DFT results

[r²SCAN with hybrid band edges] Si0.7Y0.3O1.85/GaN insulator-semiconductor interface (remark: a learned potential made the glass): hole barrier = 1.406 eV
[r²SCAN+rVV10] Pm-3m Cu3Au(100) on P-3m1 HfS2(0001): shortest distance across = 2.25 Å, interface dipole = -0.61 eV
[r²SCAN+rVV10 with HSE06 band edges] monolayer SnSe on NiSi2(111) (remark: the sheet didn't stay whole; this method failed a lab check: a barrier's change between two contacts, against spectra): electron barrier = 0.862 eV, hole barrier = 0.683 eV
[HSE06+SOC] In0.6875Ga0.3125P/In0.75Ga0.25As on InP(001): electron barrier from the first layer into the second = -0.505 eV, hole barrier from the first layer into the second = -0.376 eV, calculated first layer's gap = 1.329 eV, calculated second layer's gap = 0.448 eV
[r²SCAN+rVV10] film of cubic HfRu(110) on hexagonal MgMoN2(0001) (remark: this method failed a lab check: work of separation): work of separation = 1.90 J/m²
[a dielectric-dependent hybrid+SOC] junction between β-Ga0.75Al1.25O3 and β-AlGa0.75In0.25O3 on β-Ga2O3(010) (remark: this method failed a lab check: barrier for holes): hole barrier from the first layer into the second = 0.021 eV
[HSE06+SOC] junction between InP and In0.625Al0.375As0.8125Sb0.1875 on InP(001): electron barrier from the first layer into the second = 0.077 eV, hole barrier from the first layer into the second = -0.568 eV, calculated first layer's gap = 1.384 eV, calculated second layer's gap = 0.893 eV
[r²SCAN+rVV10] Ni(111) bonded to MgWO4(−111) (wolframite type) (remark: this method failed a lab check: a work of adhesion's change between two substrates): work of separation = 1.09 J/m², work of adhesion (at most twice the metal's surface energy) = 1.09 J/m², contact angle = 124 degrees
[r²SCAN+rVV10 with HSE06 band edges] cubic ScPt3(100) contact to cubic MgIn2S4(100) (remark: this method failed a lab check: a barrier's change between two metals on one substrate): electron barrier = 0.33 eV, hole barrier = 2.39 eV
[r²SCAN with HSE06 band edges] CoSi2 on InAlAs2(110) (remark: this method failed a lab check: a barrier's change between two contacts on one III–V crystal; this method failed a lab check: a barrier's change between two nitrides or other such compounds on Si or Ge): electron barrier = 0.46 eV, hole barrier = 0.90 eV
[r²SCAN] Pr2Zr2O7/GaN insulator-semiconductor interface (remark: a learned potential made the glass): insulator density = 5.967 g/cm³, insulator's optical permittivity = 4.306
[r²SCAN+rVV10 with HSE06 band edges] Cmcm ZrSi(010) on Fdd2 Ag2O3(010) (remark: this method failed a lab check: a barrier's change between two metals on one substrate): electron barrier = 0.18 eV, hole barrier = 1.52 eV